Calculations on Co3Cu in Pm-3m with TPSS yield a density of states within about 0.4 eV of the Fermi level of 0.995 states/eV per atom, a spin polarisation near the Fermi level of -71.96 % and a largest spin moment on one atom of 1.732 μB.

With DFT-PBEsol, we obtain for Sn2Si5Ge in P3m1 a density of states within about 0.4 eV of the Fermi level of 0.077 states/eV per atom.

Calculations on neutral B_Ni in tetragonal Ni2B in I4/mcm (24-atom simulation cell) with DFT-PBEsol yield a density of states within about 0.4 eV of the Fermi level of 0.515 states/eV per atom.

With PBE+D3(BJ), we obtain for orthorhombic W2NbTaS8 in Imm2 a density of states within about 0.4 eV of the Fermi level of 0.344 states/eV per atom.

With revPBE, we obtain for Ta_Zr in monoclinic Ti2Zr2HfN5 in C2/m (Ta doping level: 16.7%) a density of states within about 0.4 eV of the Fermi level of 0.376 states/eV per atom.

Calculations on B2 TiRu with DFT-PBE yield a density of states within about 0.4 eV of the Fermi level of 0.298 states/eV per atom.

Calculations on hexagonal MoW6N7 in P-6m2 with DFT-PBE yield a density of states within about 0.4 eV of the Fermi level of 0.521 states/eV per atom.

With DFT-PBEsol, we obtain for tetragonal Al5Cu2Rh5Ti2 in P4mm a density of states within about 0.4 eV of the Fermi level of 0.496 states/eV per atom and a spin polarisation near the Fermi level of 1.47 %.

Calculations on neutral V_Ir in hexagonal IrRu in P-6m2 (36-atom simulation cell) with DFT-PBEsol yield a density of states within about 0.4 eV of the Fermi level of 0.959 states/eV per atom.

With DFT-r2SCAN, we obtain for orthorhombic Ir5Ru3 in Amm2 a density of states within about 0.4 eV of the Fermi level of 0.999 states/eV per atom.

Calculations on trigonal RuTiZrSr3O9 in P3m1 with DFT-PBEsol yield a density of states within about 0.4 eV of the Fermi level of 0.209 states/eV per atom, a spin polarisation near the Fermi level of -54.72 %, a shear modulus (Hill average) of 96.06 GPa, a Young's modulus (Hill average) of 244.7 GPa, a highest zone-centre vibration of the computed cell of 832.4 cm⁻¹ and a largest spin moment on one atom of 1.027 μB.

Calculations on trigonal MgGeNSb in P3m1 with DFT (LDA) yield a density of states within about 0.4 eV of the Fermi level of 0.106 states/eV per atom.